Calculated properties

Pm-3m KZnF3(100) on I4/mmm Ba2ZrO4(001) was studied in r2SCAN+rVV10 with HSE06 band edges, where its valence offset (film less substrate) equals -2.07 eV and its conduction offset (film less substrate) equals -0.303 eV.
ZnPdF$_{6}$ (12$\bar{3}$2) [R$\bar{3}$] covered by NaF (100) [Fm$\bar{3}$m] was studied in r2SCAN+rVV10 with HSE06 band edges, where its valence offset (film less substrate) equals 0.741 eV and its conduction offset (film less substrate) equals 5.68 eV.
Within r2SCAN+rVV10 with HSE06 band edges, Ba$_{3}$In$_{2}$O$_{6}$ (001) [I4/mmm] covered by BaSnO$_{3}$ (100) [Pm$\bar{3}$m] is found to have a valence offset (film less substrate) of -0.826 eV and a conduction offset (film less substrate) of -0.358 eV.
Zn$_{3}$Mo$_{2}$O$_{9}$ (001) [P2$_{1}$/m] covered by BaSe (100) [Fm$\bar{3}$m] was studied in r2SCAN+rVV10 with HSE06 band edges, where its valence offset (film less substrate) equals 2.11 eV and its conduction offset (film less substrate) equals 0.370 eV.
ZnCl$_{2}$ (100) [Pna2$_{1}$] covered by NaCl (100) [Fm$\bar{3}$m], coincidence cell 2 was studied in r2SCAN+rVV10 with HSE06 band edges, where its valence offset (film less substrate) equals -0.196 eV and its conduction offset (film less substrate) equals 0.923 eV.
Within r2SCAN+rVV10 with HSE06 band edges, Fm-3m BaF2(110) on I-42d MgSiAs2(100), fit 2 is found to have a valence offset (film less substrate) of -5.58 eV and a conduction offset (film less substrate) of 1.50 eV.
Within r2SCAN+rVV10 with HSE06 band edges, NaF (100) [Fm$\bar{3}$m] covered by LiF (100) [Fm$\bar{3}$m] is found to have a valence offset (film less substrate) of -1.02 eV and a conduction offset (film less substrate) of 1.99 eV.
Within r2SCAN+rVV10 with HSE06 band edges, Sr$_{3}$Ti$_{2}$O$_{7}$ (001) [I4/mmm] covered by LiBr (100) [Fm$\bar{3}$m] is found to have a valence offset (film less substrate) of 0.695 eV and a conduction offset (film less substrate) of 3.38 eV.
Within r2SCAN+rVV10 with HSE06 band edges, Ca$_{2}$GeO$_{4}$ (100) [Pnma] covered by MgF$_{2}$ (101) [P4$_{2}$/mnm] is found to have a valence offset (film less substrate) of -2.91 eV and a conduction offset (film less substrate) of 1.27 eV.
AlAs (110) [F$\bar{4}$3m] covered by KF (100) [Fm$\bar{3}$m], coincidence cell 2 was studied in r2SCAN+rVV10 with HSE06 band edges, where its valence offset (film less substrate) equals -3.19 eV and its conduction offset (film less substrate) equals 3.23 eV.
Within r2SCAN+rVV10 with HSE06 band edges, K$_{2}$HgO$_{2}$ (001) [I4/mmm] covered by NaCl (100) [Fm$\bar{3}$m] is found to have a valence offset (film less substrate) of -1.66 eV and a conduction offset (film less substrate) of 1.74 eV.
Ba$_{3}$TiS$_{5}$ (001) [I4/mcm] covered by AgBr (100) [Fm$\bar{3}$m] was studied in r2SCAN+rVV10 with HSE06 band edges, where its valence offset (film less substrate) equals -0.369 eV and its conduction offset (film less substrate) equals -0.629 eV.